{"compound": "SnCl4 adsorbed on the clean m-HfO2(-111) surface", "system": "intact molecule, surface coverage 0.76 nm^-2", "method": "ωB97M-V//r2SCAN+rVV10", "remark": "not checked against measurements", "adsorption energy E_ads (negative = exothermic) [eV]": -2.92}
{"compound": "Ru(EtCp)2 adsorbed on Al-terminated RuAl(100) precovered with 1.9 (EtCp) per nm²", "system": "periodic surface cell of 1.61 square nanometres", "method": "RPBE//rev-vdW-DF2", "remark": "the same calculation in rev-vdW-DF2 missed its lab check on clean surfaces; the layer has a lower arrangement that the search missed", "E_ads (negative if bound) [eV]": 0.50, "ΔE_ads relative to the clean surface (positive = weaker adsorption) [eV]": 0.21}
{"compound": "H2 over fluorinated rutile SnO2(110) bearing F at 4.7 nm⁻² in terminal and 4.7 nm⁻² in bridging sites", "system": "intact molecule, surface coverage 0.78 nm^-2", "method": "RPBE-D3//r2SCAN+rVV10", "remark": "not checked against measurements; depends on the slab's thickness", "adsorption energy E_ads (negative = exothermic) [eV]": -0.08}
{"compound": "Ni(EtCp)2 adsorbed on Al/Ni-terminated NiAl(110) precovered with 21.9 Ni per nm²", "system": "1.64 nm² cell", "method": "RPBE//rev-vdW-DF2", "remark": "the same calculation in rev-vdW-DF2 missed its lab check on clean surfaces; the program warned about an electronic state", "E_ads (negative if bound) [eV]": -0.57}